Simulation summary

hexagonal BN [P-6m2], isolated sheet, 1 layer by vdW-DF-cx → electron affinity χ 1.7 eV [lab value: BN (cubic, F-43m): electron affinity = -0.3 eV]
monoclinic TlBiSSe [C2/m], (100) slab, 15.1 Å film by rev-vdW-DF2 → electron affinity χ 3.6 eV
trigonal Mg2H2O3 [P-3m1], isolated sheet, 1 layer by DFT (LDA) → electron affinity χ 1.2 eV
R8 Si, (10-11) slab, 19.6 Å film, hydrogen-capped by HSEsol → electron affinity χ 3.9 eV
monoclinic MgHfTiO5 [C2/m], (001) slab, 10.1 Å film by HSEsol → electron affinity χ 3.5 eV
chalcopyrite CuInSe2 [I-42d], (110) surface, 6.1 Å film by DFT (LDA) → electron affinity χ 4.7 eV [lab value: CuInSe2 (chalcopyrite, I-42d): electron affinity = 4.58 eV (300 K)]
SrH2, (001)-oriented film, about 14 Å thick, with Cl for the outermost H by r2SCAN+D4 → electron affinity χ 2.1 eV
monoclinic ordered MoS1.5Se0.5 [C2/m], isolated sheet, 2 layers by PBE+D3(BJ) → electron affinity χ 3.9 eV
1T-SnSSe, isolated sheet, 1 layer by DFT (LDA) (remark: doubtful) → electron affinity χ 5.3 eV
monoclinic ordered Hf0.5Zr0.5O2 [Pc], (010) slab, 10.1 Å film by BLYP → electron affinity χ 3.5 eV
Mo3Te2Se4, sheet by DFT (r2SCAN) → electron affinity χ 3.7 eV
alpha-Li2O, (311) slab, 12.6 Å film by HSE06@PBE → electron affinity χ 1.4 eV
monoclinic Ge2ScSbTe5 [Cm], (010) slab, 5.9 Å film by DFT (PBE) → electron affinity χ 3.6 eV
GaAlAs2 [Pmn21], (110) surface, 7.2 Å film by DFT (LDA) → electron affinity χ 4.0 eV
ordered K0.5Na0.5H, (110)-oriented film, about 10 Å thick ({100} on the underlying cubic axes), with Rb for the outermost K by LAK → electron affinity χ 0.5 eV
trigonal Pb3S2Se [P-3m1], (11-20) slab, 4.3 Å film by hybrid DFT (HSE06) → electron affinity χ 2.9 eV
wurtzite InAs [P63mc], (11-20) slab, 10.7 Å film by DFT (PBEsol) → electron affinity χ 4.2 eV [lab value: InAs (zincblende, F-43m): electron affinity = 4.9 eV (298 K)]
trigonal SrAl2Si2 [P-3m1], (11-20) slab, 8.4 Å film by DFT (PBEsol) → electron affinity χ 3.3 eV
trigonal ordered GaSe0.5S0.5 [P3m1], isolated sheet, 3 layers by SCAN (remark: doubtful) → electron affinity χ 4.4 eV
MgZn4S5, (11-20) film, about 8 Å thick (on the ordered crystal's own axes) by revPBE → electron affinity χ 3.4 eV
Hf2TiS6, neutral Hf on the Ti site in a sheet, 36-atom cell by revPBE → electron affinity χ 5.3 eV
tetragonal NaMgAs [P4/nmm], (001) slab, 14.2 Å film by rev-vdW-DF2 → electron affinity χ 2.3 eV
hexagonal PtO2 [P63mc], isolated sheet, 5 layers by PBE+D3(BJ) (remark: doubtful) → electron affinity χ 5.5 eV
ordered Hf0.75Ti0.25S2, isolated sheet by hybrid DFT (HSE06) → electron affinity χ 5.2 eV